{"formula": "clean GaN(10-10) surface", "case": "surface Ga atom (bonded to 3 N, and to O of the adsorbate; 0.1 Å below the adsorbate-free surface's top heavy atom) beside intact adsorbed MeOH, surface concentration Γ = 1.01 nm⁻²", "xc": "r²SCAN ΔSCF on r²SCAN+rVV10 geometries", "remark": "its lab check passed, but had no case like this; at best metastable, as a reacted form is lower", "Ga 2p3/2 core-level shift with respect to the substrate line [eV]": 0.51, "Ga 2p3/2 XPS shift due to initial-state effects, measured from the substrate's own peak [eV]": 0.29, "ΔBE_final(Ga 2p3/2) vs. substrate peak [eV]": 0.22}
{"formula": "beta-Ga2O3 (010) (clean surface)", "case": "surface Ga atom (bonded to 3 O, and to N of the adsorbate; 0.1 Å below the adsorbate-free surface's top heavy atom) beside intact adsorbed pyridine, surface concentration Γ = 0.73 nm⁻²", "xc": "r²SCAN ΔSCF on r²SCAN+rVV10 geometries", "remark": "its lab check passed, but had no case like this; the surface is metastable, as it has a lower form", "Ga 2p3/2 core-level shift with respect to the substrate line [eV]": -0.11, "Ga 2p3/2 XPS shift due to initial-state effects, measured from the substrate's own peak [eV]": -0.05, "ΔBE_final(Ga 2p3/2) vs. substrate peak [eV]": -0.06}